DFT results

| crystal | space group | system | method | remark | result |
|---|---|---|---|---|---|
| BaMg6Ge2 | P4/mmm | interstitial P | r²SCAN | - | binding energy of one added P atom 0.44 eV; volume that one added P atom takes up 26.7 Å³; change of the cell's net moment with one P atom added 0.00 μB |
| TiPt6Ga | P4/mmm | interstitial P | r²SCAN | with the framework broken | binding energy of one added P atom -1.93 eV |
| Zr2Si | I4/mcm | interstitial P | r²SCAN | - | binding energy of one added P atom -0.83 eV; volume that one added P atom takes up 20.3 Å³; change of the cell's net moment with one P atom added 0.00 μB |
| SrZnO2 | Pnma | interstitial P | r²SCAN | - | binding energy of one added P atom -2.57 eV; volume that one added P atom takes up 22.4 Å³; change of the cell's net moment with one P atom added 1 μB |
| Cu3SbTe4 | I-42m | P_i center | r2SCAN+rVV10 | - | binding energy of one added P atom -1.51 eV; volume that one added P atom takes up 17.4 Å³; change of the cell's net moment with one P atom added 0.00 μB |
| La8Ge5Bi | I-4 | interstitial P | r²SCAN | - | binding energy of one added P atom 0.96 eV; volume that one added P atom takes up 34.2 Å³; change of the cell's net moment with one P atom added 0.98 μB |
| BiIn4Te3 | I4/mmm | P_i center | r2SCAN+rVV10 | with the framework broken | binding energy of one added P atom -1.11 eV |
| Ti3Nb2B6 | Cmmm | interstitial P | r²SCAN | with one B atom pushed out of its site, with the framework broken | binding energy of one added P atom -3.00 eV |
| CsSmSiS4 | P212121 | P_i center | r2SCAN+rVV10 | with one S atom pushed out of its site, with the framework broken | binding energy of one added P atom -2.16 eV |
| Nb2O3 | C2/c | P_i center | r²SCAN | with the framework broken | binding energy of one added P atom -3.96 eV |
| Hf3Zr2N4 | C2/m | P_i center | r²SCAN | - | binding energy of one added P atom 0.91 eV; volume that one added P atom takes up 14.0 Å³; change of the cell's net moment with one P atom added 0.00 μB |
| Pt5Ge | C2/m | P_i center | r²SCAN | - | binding energy of one added P atom -0.22 eV; volume that one added P atom takes up 22.1 Å³; change of the cell's net moment with one P atom added 0.00 μB |
| Ti5TaC3 | C2/m | interstitial P | r²SCAN | - | binding energy of one added P atom -0.03 eV; volume that one added P atom takes up 10.5 Å³; change of the cell's net moment with one P atom added 0.00 μB |
| Ta4AlC3 | P63/mmc | P_i center | r²SCAN | - | binding energy of one added P atom -1.69 eV; volume that one added P atom takes up 14.8 Å³; change of the cell's net moment with one P atom added 0.00 μB |
| ordered W0.5Mo0.5 | Fd-3m | P_i center | r²SCAN | sensitive to the k-mesh | binding energy of one added P atom -4.61 eV |
| Zr3C2 | R-3m | interstitial P | r²SCAN | for that concentration alone | binding energy of one added P atom 2.67 eV |
| TaW3 | Fm-3m | P_i center | r²SCAN | - | binding energy of one added P atom -4.15 eV; volume that one added P atom takes up 20.6 Å³; change of the cell's net moment with one P atom added 0.00 μB |
| Zr4AlC2 | Cmcm | P_i center | r²SCAN | - | binding energy of one added P atom -0.71 eV; volume that one added P atom takes up 15.8 Å³; change of the cell's net moment with one P atom added 0.00 μB |
| VMoC | P3m1 | P_i center | r²SCAN | with the framework broken | binding energy of one added P atom -1.57 eV |
| Mg6In2N | P4/mmm | P_i center | r²SCAN | - | binding energy of one added P atom 0.02 eV; volume that one added P atom takes up 26.2 Å³; change of the cell's net moment with one P atom added 0.00 μB |
| InIr2O6 | P21/m | P_i center | r²SCAN | may include the filling of a band | binding energy of one added P atom 2.15 eV |
| ordered W0.6875Mo0.3125 | Pm | P_i center | r²SCAN | - | binding energy of one added P atom -4.63 eV; volume that one added P atom takes up 18.8 Å³; change of the cell's net moment with one P atom added 0.00 μB |
| AgCu2SbTe4 | I-42m | P_i center | r2SCAN+rVV10 | with the framework broken | binding energy of one added P atom -1.42 eV |
| HgCdTeSe | R3m | P_i center | r2SCAN+rVV10 | - | binding energy of one added P atom -1.99 eV; volume that one added P atom takes up 13.8 Å³; change of the cell's net moment with one P atom added 1 μB |